Calculated properties

At the r²SCAN on HSE06 geometries level, a B_C center in 4H-carborundum in P63mc (4H phase, +1 charge state, spin-1 state, on the C k site, near-Cs symmetry) (remark: such values missed their lab check; the ground state is unsure; not corrected for spin contamination; values under 150 MHz may be the supercell's) shows a spin-spin contribution to the zero-field splitting D of 2510 MHz and a spin-spin ZFS parameter abs(E_SS) of 17 MHz.